[r²SCAN+rVV10] isolated slab with 8 metal-atom layers built from bulk P42/nmc HfO2 in the (112) orientation, Miller indices referred to a 3.6 × 3.6 × 5.2 Å cell, 3 H2O adsorbed per 36 Å² surface cell on each side (remark: this method missed its lab check; it may have no barrier to the lower form; only metastable): surface energy γ (mean of both faces, relative to the crystal and free H2O at 0 K) = -0.13 J/m2, E_ads per H2O on the clean slab (negative if exothermic) = -1.679 eV
[r²SCAN on r²SCAN+rVV10 geometries] free-standing ZrO2 slab (parent phase: polar orthorhombic Pca21, orientation: (011), cation layers: 8), P ∥ c, 1 H2O(ads) per face and 1 H⁺ transferred (+ face → − face) per 38 Å² cell (remark: not checked against measurements): surface energy γ (mean of both faces, relative to the crystal and free H2O at 0 K) = 0.80 J/m2, ΔE vs. bulk m-phase (P21/c) and free H2O at 0 K = 287.2 meV per cation, E_rel of the parent crystal (reference: bulk monoclinic P21/c) = 50.0 meV per cation
[r²SCAN on r²SCAN+rVV10 geometries] free-standing Hf0.5Zr0.5O2 slab (parent phase: polar orthorhombic Pca21, orientation: (011), cation layers: 6), spontaneous polarization along c, Hf and Zr on alternating atomic planes, 1 F⁻ per 37 Å² added at the positive surface with an equal number of O exchanged for F at the negative one (remark: not checked against measurements): surface energy γ (mean of both faces, relative to the crystal and free HF and H2O at 0 K) = 0.97 J/m2, relative energy (references: monoclinic P21/c bulk, free HF and free H2O, 0 K) = 431.6 meV per cation, E_rel of the parent crystal (reference: bulk monoclinic P21/c) = 54.6 meV per cation, reaction energy per pair of surface charges added to the bare film, consuming HF and releasing H2O (negative = favorable) = -4.176 eV, difference in vacuum energy level, positively poled face minus negatively poled face = 1.90 eV